Calculated properties

Sr2CuOsO6 in I4/m, (100) surface, 5.3 Å film by HISS (remark: doubtful: this k-mesh is coarse for a metal) => electron affinity χ 3.88 eV
SrB<sub>2</sub>C<sub>2</sub> in I4/mcm, (101) surface, film thickness 8.9 Å by LAK => electron affinity χ 3.00 eV
BaZrP2 in R-3m, (11-20) surface, 7.8 Å film by HSE => electron affinity χ 2.79 eV
ordered Sn<sub>0.5</sub>Ge<sub>0.5</sub>O<sub>2</sub> in Pmmm, (100) surface, film thickness 7.6 Å by HSE => electron affinity χ 5.52 eV
YLuO<sub>3</sub> in R3c, (11-20) surface, film thickness 5.7 Å by WC => electron affinity χ 1.63 eV
HfZr2S3Se3, sheet by r²SCAN (remark: doubtful) => electron affinity χ 5.11 eV
Li<sub>2</sub>RaSnSe<sub>4</sub> in I-42m, (100) surface, film thickness 7.1 Å by HSE => electron affinity χ 3.53 eV
ordered Mg<sub>0.8</sub>Zn<sub>0.2</sub>Se in R3m, (11-20) surface, film thickness 6.2 Å by N12-SX => electron affinity χ 2.82 eV
AcLaS4 in Cm, (010) surface, 10.3 Å film by HISS+SOC => electron affinity χ 2.26 eV
BaScAuTe<sub>3</sub> in P2<sub>1</sub>/m, (001) surface, film thickness 9.6 Å by HSE => electron affinity χ 3.74 eV
Ba<sub>2</sub>Se<sub>3</sub> in Cmc2<sub>1</sub>, (010) surface, film thickness 13.2 Å by HSE12 => electron affinity χ 2.34 eV
ZrGe<sub>2</sub>O<sub>6</sub> in P-31m, (11-20) surface, film thickness 9.8 Å by HSE => electron affinity χ 3.25 eV